First-principles data

α-cristobalite SiO2(101) with 4.9 single silanols per nm², reaction O-H* + MgCp2 → O-Mg(C5H5)* + CpH (first ligand exchange), 1.63 nm² cell by HSE06-D3(BJ)//r²SCAN+rVV10 (remark: not checked against measurements) -> binding energy before reaction (negative if bound) -0.92 eV, overall reaction energy, from separated reactants to separated products -0.42 eV, energy of reaction from isolated reactants to isolated products, at the best site identified -0.87 eV, ΔE$_{rxn}$ from the separated reactants to the adsorbed products, prior to desorption -1.06 eV, energy cost of desorbing the gaseous product from the surface 0.64 eV
Si(110)-Cl surface, reaction GeH2(g) + Cl* → GeH2Cl* (insertion in a surface bond) at a surface Si atom, slab model with a 1.25 nm² lateral cell by RPBE//r²SCAN+rVV10 (remark: not checked against measurements; includes the strain of a crowded layer) -> binding energy before reaction (negative if bound) 0.05 eV, E(product) − E(separated reactants) 0.87 eV
H/Si$_{0.5}$Ge$_{0.5}$(100)-(2×1) at a coverage of one H on each dimer atom, etch step (*Ge)(*Si)SiF2 + HF(g) → (*Ge)SiF3 + *SiH (HF breaking the Si-Si back bond; once the site has reacted with 1 HF), at the Si that starts bonded to F at 1.60, F at 1.61, Si at 2.35 and Ge at 2.39 Å, whose 2.35 Å bond breaks, 1.22 nm² cell by rev-vdW-DF2//r²SCAN+rVV10 (remark: not checked against measurements; one random arrangement of the alloy) -> binding energy of the reactant to the surface (negative if bound) -0.26 eV, energy change on forming the product from the separated reactants -1.12 eV
hydroxylated m-ZrO$_2$(001) with 7.5 bridging OH groups per nm², reaction O-H* + ZrCp(NMe2)3 → O-Zr(C5H5)(NMe2)2* + HNMe2 (first ligand exchange), slab model with a 1.07 nm² lateral cell by r²SCAN+rVV10 (remark: not checked against measurements) -> binding energy before reaction (negative if bound) -1.38 eV, overall reaction energy, from separated reactants to separated products -1.69 eV, energy of reaction from isolated reactants to isolated products, at the best site identified -2.36 eV, ΔE$_{rxn}$ from the separated reactants to the adsorbed products, prior to desorption -1.48 eV
β-Si$_3$N$_4$(0001) substrate with reactive-site densities of 6.0 NH$_2$/nm² and 6.0 NH/nm², reaction N-H* + AlMe2(OiPr) → N-AlMe(OiPr)* + CH4 (first ligand exchange), slab model with a 1.50 nm² lateral cell by HSE06-D3(BJ)//r²SCAN+rVV10 (remark: not checked against measurements) -> binding energy before reaction (negative if bound) -1.89 eV, overall reaction energy, from separated reactants to separated products -1.51 eV, energy of reaction from isolated reactants to isolated products, at the best site identified -2.37 eV, ΔE$_{rxn}$ from the separated reactants to the adsorbed products, prior to desorption -1.71 eV, energy cost of desorbing the gaseous product from the surface 0.19 eV
Ge(100)-(2×1) with H-Ge-Ge-H surface dimers, reaction Ge-H* + SiMe3(NMe2) → Ge-NMe2* + SiHMe3 (ligand's swap with surface hydrogen), slab model with a 1.28 nm² lateral cell by rev-vdW-DF2//r²SCAN+rVV10 (remark: not checked against measurements) -> binding energy before reaction (negative if bound) -0.42 eV, overall reaction energy, from separated reactants to separated products 0.31 eV, ΔE$_{rxn}$ from the separated reactants to the adsorbed products, prior to desorption 0.05 eV, energy cost of desorbing the gaseous product from the surface 0.26 eV
m-HfO$_2$($\bar{1}$11) surface with mixed hydroxylation, 2.3 bridging and 2.3 terminal OH per nm², reaction O-H* + Si(OEt)4 → O-Si(OEt)3* + EtOH (first ligand exchange), slab model with a 1.31 nm² lateral cell by RPBE//r²SCAN+rVV10 (remark: not checked against measurements) -> binding energy before reaction (negative if bound) 0.66 eV, overall reaction energy, from separated reactants to separated products 0.20 eV, energy of reaction from isolated reactants to isolated products, at the best site identified -0.34 eV, ΔE$_{rxn}$ from the separated reactants to the adsorbed products, prior to desorption 0.24 eV, energy cost of desorbing the gaseous product from the surface -0.04 eV